Simulation summary

compound & case & functional & remark & result \\
\hline
amorphous In-Ga-Zn oxide (In:Ga:Zn = 1:4:1) & O atom (of a hydroxyl; neighbours Ga at 1.85 Å (which has 4 O), In at 2.11 Å (5 O); H at 1.020 Å; 1.02 Å from the defect) at interstitial H (charge +1; as a hydroxyl; nearest metals In at 2.4 Å, Ga at 2.5 Å, Ga at 2.6 Å, Ga at 2.8 Å and Ga at 3.0 Å), 1 eV broadening, energy scale calibrated to ZnO's measured peak & LAK with a full core hole on r2SCAN geometries & not checked against measurements; a learned potential made the glass & absolute height of the 1st of 3 peaks in the oxygen K-edge absorption spectrum 0.96 Mb; σ$_{peak}$ (O K-edge, 2nd of 3 peaks) 1.59 Mb; O K-edge XANES peak cross-section (peak 3 of 3) 0.68 Mb \\
amorphous indium gallium zinc oxide with an atomic ratio of In:Ga:Zn = 3:2:1 & O atom (neighbours Zn at 1.95 Å (which has 5 O), In at 2.02 Å (5 O), In at 2.34 Å (6 O); 1.89 Å from the defect) at an O vacancy (charge +2; the missing O was bonded to 3 In and 1 Ga; nearest metals In at 2.1 Å, In at 2.5 Å, In at 2.5 Å, Ga at 2.8 Å and Ga at 3.7 Å), smeared by 1 eV, energy axis anchored to the peak position measured for ZnO & LAK with a full core hole on r2SCAN geometries & not checked against measurements; a learned potential made the glass & absolute height of the 1st of 3 peaks in the oxygen K-edge absorption spectrum 0.89 Mb; σ$_{peak}$ (O K-edge, 2nd of 3 peaks) 0.51 Mb; O K-edge XANES peak cross-section (peak 3 of 3) 0.56 Mb \\
reduced-density amorphous InGaZnO$_4$ (ρ = 5.53 g cm⁻³) & O atom (neighbours Zn at 1.92 Å (which has 4 O), Zn at 1.96 Å (4 O), Zn at 2.01 Å (4 O), Ga at 2.08 Å (5 O)), defect-free, melt-quenched sample 6, broadened by 1 eV, energy scale aligned to the experimental peak of ZnO & r2SCAN with half a core hole & not checked against measurements; a learned potential made the glass & absolute height of the 1st of 3 peaks in the oxygen K-edge absorption spectrum 1.23 Mb; σ$_{peak}$ (O K-edge, 2nd of 3 peaks) 0.90 Mb; O K-edge XANES peak cross-section (peak 3 of 3) 0.62 Mb \\
indium zinc oxide (amorphous, 1 In per 2 Zn) & O atom (neighbours Zn at 1.95 Å (which has 4 O), Zn at 1.96 Å (4 O), In at 2.09 Å (5 O), Zn at 2.14 Å (4 O)), defect-free, melt-quenched sample 7, broadened by 1 eV, energy scale aligned to the experimental peak of ZnO & r2SCAN with a full core hole & not checked against measurements; a learned potential made the glass & absolute height of the 1st of 3 peaks in the oxygen K-edge absorption spectrum 0.90 Mb; σ$_{peak}$ (O K-edge, 2nd of 3 peaks) 0.90 Mb; O K-edge XANES peak cross-section (peak 3 of 3) 0.90 Mb \\
amorphous indium gallium zinc oxide with an atomic ratio of In:Ga:Zn = 3:1:1 & O atom (neighbours Ga at 1.89 Å (which has 4 O), In at 2.17 Å (6 O), In at 2.20 Å (6 O), In at 2.29 Å (5 O)), defect-free, melt-quenched sample 6, broadened by 1 eV, energy scale aligned to the experimental peak of ZnO & r2SCAN with a full core hole & not checked against measurements; a learned potential made the glass & absolute height of the 1st of 3 peaks in the oxygen K-edge absorption spectrum 0.87 Mb; σ$_{peak}$ (O K-edge, 2nd of 3 peaks) 1.02 Mb; O K-edge XANES peak cross-section (peak 3 of 3) 0.46 Mb \\
amorphous In-Ga oxide (In:Ga = 2:1) & O atom (neighbours Ga at 1.87 Å (which has 4 O), Ga at 1.92 Å (5 O), In at 2.10 Å (6 O); 2.48 Å from the defect) at an O vacancy (charge +2; the missing O was bonded to 1 In and 2 Ga; nearest metals Ga at 2.1 Å, In at 2.2 Å, Ga at 2.6 Å, Ga at 2.8 Å and In at 3.6 Å), 1 eV broadening, energy scale calibrated to ZnO's measured peak & r2SCAN with a full core hole & not checked against measurements; a learned potential made the glass; includes a lasting rearrangement of the glass & absolute height of the 1st of 3 peaks in the oxygen K-edge absorption spectrum 1.37 Mb; σ$_{peak}$ (O K-edge, 2nd of 3 peaks) 0.65 Mb; O K-edge XANES peak cross-section (peak 3 of 3) 0.63 Mb \\
amorphous In-Ga oxide (In:Ga = 1:2) & O atom (neighbours Ga at 1.80 Å (which has 4 O), Ga at 1.85 Å (4 O), In at 2.39 Å (6 O)), defect-free, quenched sample 6, 1 eV broadening, energy scale calibrated to ZnO's measured peak & LAK with a full core hole on r2SCAN geometries & not checked against measurements; a learned potential made the glass & absolute height of the 1st of 3 peaks in the oxygen K-edge absorption spectrum 1.41 Mb; σ$_{peak}$ (O K-edge, 2nd of 3 peaks) 0.58 Mb; O K-edge XANES peak cross-section (peak 3 of 3) 0.34 Mb \\
amorphous Ga-Zn oxide (Ga:Zn = 2:1) & O atom (neighbours Ga at 1.85 Å (which has 5 O), Ga at 1.94 Å (5 O), Ga at 1.97 Å (5 O)), defect-free, quenched sample 2, 1 eV broadening, energy scale calibrated to ZnO's measured peak & LAK with a full core hole on r2SCAN geometries & not checked against measurements; a learned potential made the glass & absolute height of the 1st of 3 peaks in the oxygen K-edge absorption spectrum 1.21 Mb; σ$_{peak}$ (O K-edge, 2nd of 3 peaks) 0.68 Mb; O K-edge XANES peak cross-section (peak 3 of 3) 0.62 Mb \\
gallium zinc oxide (amorphous, 1 Ga per 5 Zn) & O atom (neighbours Ga at 1.83 Å (which has 4 O), Zn at 1.99 Å (4 O), Zn at 2.02 Å (4 O), Zn at 2.27 Å (5 O)), defect-free, melt-quenched sample 6, broadened by 1 eV, energy scale aligned to the experimental peak of ZnO & r2SCAN with a full core hole & not checked against measurements; a learned potential made the glass & O K-edge XANES peak cross-section (only peak) 0.98 Mb \\
indium zinc oxide (amorphous, 1 In per 1 Zn) & O atom (neighbours Zn at 1.92 Å (which has 4 O), In at 2.10 Å (5 O), In at 2.25 Å (7 O)), defect-free, melt-quenched sample 7, broadened by 1 eV, energy scale aligned to the experimental peak of ZnO & LAK with a full core hole on r2SCAN geometries & not checked against measurements; a learned potential made the glass & absolute height of the 1st of 4 peaks in the oxygen K-edge absorption spectrum 0.98 Mb; σ$_{peak}$ (O K-edge, 2nd of 4 peaks) 0.62 Mb; O K-edge XANES peak cross-section (peak 3 of 4) 0.59 Mb; maximum cross-section of the 4th of 4 peaks in the O K-edge absorption spectrum 0.44 Mb \\
indium gallium oxide (amorphous, 1 In per 1 Ga) & O atom (neighbours Ga at 1.90 Å (which has 4 O), Ga at 1.96 Å (4 O), In at 2.13 Å (5 O)), defect-free, melt-quenched sample 8, broadened by 1 eV, energy scale aligned to the experimental peak of ZnO & r2SCAN with half a core hole & not checked against measurements; a learned potential made the glass & absolute height of the 1st of 2 peaks in the oxygen K-edge absorption spectrum 0.97 Mb; σ$_{peak}$ (O K-edge, 2nd of 2 peaks) 1.46 Mb \\
amorphous indium gallium zinc oxide with an atomic ratio of In:Ga:Zn = 1:3:2 & O atom (of a hydroxyl; neighbours Zn at 2.03 Å (which has 4 O), In at 2.22 Å (5 O), Ga at 2.27 Å (5 O); H at 0.975 Å; 0.98 Å from the defect) at interstitial H (charge +1; as a hydroxyl; nearest metals Zn at 2.2 Å, Zn at 2.4 Å, In at 2.6 Å, Zn at 2.6 Å and Ga at 2.9 Å), smeared by 1 eV, energy axis anchored to the peak position measured for ZnO & LAK with a full core hole on r2SCAN geometries & not checked against measurements; a learned potential made the glass & absolute height of the 1st of 2 peaks in the oxygen K-edge absorption spectrum 0.99 Mb; σ$_{peak}$ (O K-edge, 2nd of 2 peaks) 1.06 Mb \\